Simulation summary

Task: estimate the DFT-PBEsol result for a (100) slab of Ca$_2$Ir$_2$In (thickness t ≈ 10 Å (ordered-cell indices)).
Answer: lattice constant a 4.531 Å, lattice constant b 6.863 Å, mean distance to the nearest neighbour 2.668 Å and height between the outermost atoms 9.423 Å

Task: estimate the DFT-PBEsol result for orthorhombic Y$_3$CTe in Cmcm.
Answer: lattice constant a 3.815 Å, lattice constant b 12.30 Å and lattice constant c 9.625 Å

Task: estimate the DFT (r2SCAN) result for tetragonal Ta$_4$CrC$_4$ in I4/m.
Answer: lattice constant a 6.869 Å, lattice constant c 4.435 Å, density 13.08 g/cm³, mean distance to the nearest neighbour 2.099 Å and mean distance from Cr to its 4 nearest neighbours 2.115 Å

Q: What does DFT (r2SCAN) give for orthorhombic Tl$_2$Pd$_3$Se$_4$ in Fmmm?
A: The lattice constant a is 6.260 Å, the lattice constant b is 11.34 Å, the lattice constant c is 12.54 Å, the density is 7.795 g/cm³, the mean distance to the nearest neighbour is 2.682 Å and the shortest distance between two atoms is 2.467 Å.

Q: What does DFT (r2SCAN) give for trigonal CdZn$_7$S$_6$Se$_2$ in P3m1?
A: The lattice constant a is 3.893 Å and the lattice constant c is 25.64 Å.

Q: What does DFT (r2SCAN) give for tetragonal AgZn$_2$AlS$_4$ in I$\bar{4}$2m?
A: The lattice constant a is 5.539 Å and the lattice constant c is 10.63 Å.

Task: estimate the r2SCAN+rVV10 result for a Mn dopant on a Hf site in 1T-HfS$_2$ (1 of 9 replaced).
Answer: lattice constant a 3.601 Å, lattice constant c 5.890 Å, mean distance from the doped site to its 6 nearest neighbours 2.399 Å and change in volume per atom -1.483 %

Task: estimate the DFT (r2SCAN) result for Co2Ni3Si10 in Immm.
Answer: lattice constant a 3.775 Å, lattice constant b 5.332 Å, lattice constant c 18.88 Å, density 5.023 g/cm³, mean distance to the nearest neighbour 2.286 Å and mean distance from Ni to its 8 nearest neighbours 2.322 Å

Task: estimate the DFT-PBEsol result for linzhiite (FeSi$_2$).
Answer: lattice constant a 2.676 Å and lattice constant c 5.107 Å
In experiments on it, a = 2.687, c = 5.127 Å (tetragonal).

Task: estimate the DFT (r2SCAN) result for a Hg dopant on an In site in cubic ZnIn$_2$ in Fm$\bar{3}$m (1 of 16 replaced).
Answer: lattice constant a 6.534 Å, mean distance from the doped site to its 4 nearest neighbours 2.820 Å and change in volume per atom -0.370 %

Q: What does DFT (r2SCAN) give for tetragonal Zr$_2$Ti$_2$GeSi in P4mm?
A: The lattice constant a is 3.813 Å and the lattice constant c is 7.378 Å.

Q: What does DFT (r2SCAN) give for a Cu dopant on a Co site in orthorhombic ZrCoZn$_4$ in Pmma (12.5% Cu doping)?
A: The lattice constant a is 6.725 Å, the lattice constant b is 4.061 Å, the lattice constant c is 6.529 Å, the mean distance from the doped site to its 7 nearest neighbours is 2.453 Å and the change in volume per atom is 0.312 %.